First-principles data

Task: estimate the r2SCAN+SOC result for F substituting for S in Ti4C2SSe (P-6m2) (1 in 4).
Answer: substitution energy -0.8 eV

Task: estimate the HSE06 result for platinum incorporated on the silver sublattice (PtAg) in Au2AgSn (P4/mmm) (1 in every 8 substituted).
Answer: substitution energy -0.3 eV

Task: estimate the PET-OMat-S+D3(BJ) (machine-learned potential) result for zinc incorporated on the gallium sublattice (ZnGa) in ordered In0.5Ga0.5AlO3 (R3m) (1 in every 4 substituted).
Answer: substitution energy 2.4 eV

Task: estimate the PET-OMat-S (machine-learned potential) result for cadmium incorporated on the manganese sublattice (CdMn) in L12 Mn3Ge (Pm-3m) (1 in every 24 substituted).
Answer: substitution energy 1.9 eV

Task: estimate the PBEsol result for silicon incorporated on the gallium sublattice (SiGa) (site 6 of 8) in ordered GaP0.75As0.25 (R3m) (1 in every 24 substituted).
Answer: substitution energy 1.3 eV

Task: estimate the PBEsol result for Zr substituting for Hf in MgHf2Ga9 (P4/mmm) (1 in 8).
Answer: substitution energy -0.4 eV

Task: estimate the HSE06 result for niobium incorporated on the tin sublattice (NbSn) (site 2 of 3) in ordered Sn0.75Ge0.25S0.75Se1.25 (P3m1) (1 in every 12 substituted) (remark: doubtful: it includes the strain energy of another functional's geometry).
Answer: substitution energy -1.4 eV

Task: estimate the PBEsol result for arsenic incorporated on the selenium sublattice (AsSe) in Ag2CdSiS2Se2 (C2) (1 in every 8 substituted).
Answer: substitution energy 1.4 eV

Q: What does MACE-MPA-0 (machine-learned potential) give for calcium incorporated on the potassium sublattice (CaK) in K2NaRhH6 (P-3m1) (1 in every 12 substituted)?
A: The substitution energy is -1.0 eV.

Q: What does PBEsol give for carbon incorporated on the nitrogen sublattice (CN) (4-fold site) in LaTaN2O (P2_1/m) (1 in every 12 substituted)?
A: The substitution energy is 4.4 eV.

Task: estimate the PBEsol result for rhenium incorporated on the strontium sublattice (ReSr) in antiferrodistortive strontium titanate (1 in every 8 substituted).
Answer: substitution energy 10.6 eV

Q: What does optB86b-vdW give for Be substituting for Se (site 1 of 2) in GaSe (P-6m2) (1 in 16) (remark: doubtful: it includes the strain energy of another functional's geometry)?
A: The substitution energy is 3.7 eV.

Q: What does mBEEF give for tin incorporated on the arsenic sublattice (SnAs) (9-fold site) in SrRh6As4 (P-6m2) (1 in every 12 substituted) (remark: doubtful: it includes the strain energy of another functional's geometry)?
A: The substitution energy is 0.5 eV.

Task: estimate the PBEsol result for cadmium incorporated on the chromium sublattice (CdCr) in A15 Cr3Ge (1 in every 24 substituted).
Answer: substitution energy 3.4 eV

Task: estimate the r²SCAN result for zinc incorporated on the iron sublattice (ZnFe) in FeRh4Si2 (R-3m) (1 in every 4 substituted).
Answer: substitution energy -0.4 eV

Task: estimate the PBEsol result for iridium incorporated on the ruthenium sublattice (IrRu) (site 1 of 2) in Ca2Ru2O7 (Imma) (1 in every 8 substituted) (remark: doubtful).
Answer: substitution energy 0.6 eV

Q: What does HSE06 give for lead incorporated on the arsenic sublattice (PbAs) in Y5As3 (P-31m) (1 in every 18 substituted)?
A: The substitution energy is 1.8 eV.

Task: estimate the LDA result for tin incorporated on the aluminum sublattice (SnAl) (next to 12 Ag) in Ag7Al3 (P-1) (1 in every 9 substituted) (remark: doubtful: it includes the strain energy of another functional's geometry).
Answer: substitution energy 0.6 eV

Q: What does PBEsol give for Zn substituting for Al in Sc2AlN (P63/mmc) (1 in 8)?
A: The substitution energy is 0.6 eV.

Task: estimate the rev-vdW-DF2 result for carbon incorporated on the selenium sublattice (CSe) (site 1 of 4) in tantalum diselenide (TaSe2) (P-6m2) (1 in every 32 substituted) (remark: doubtful: it includes the strain energy of another functional's geometry).
Answer: substitution energy 2.3 eV

Task: estimate the TM result for Ga substituting for Al (site 2 of 3) in CoAl5 (P-3m1) (1 in 20) (remark: doubtful: it includes the strain energy of another functional's geometry).
Answer: substitution energy 0.1 eV

Q: What does optPBE-vdW give for lead incorporated on the vanadium sublattice (Pb_V) in tetragonal ZnV2O4 (1 in every 8 substituted) (remark: doubtful: it includes the strain energy of another functional's geometry)?
A: The substitution energy is 4.5 eV.

Q: What does HSE06+D3(BJ) give for zinc incorporated on the gallium sublattice (ZnGa) (site 1 of 3) in ordered In0.25Ga0.75S (R3m) (1 in every 12 substituted) (remark: doubtful: it includes the strain energy of another functional's geometry)?
A: The substitution energy is 1.2 eV.

Q: What does HSE06 give for antimony incorporated on the niobium sublattice (SbNb) in Nb3S4 (P6_3/m) (1 in every 12 substituted)?
A: The substitution energy is 4.4 eV.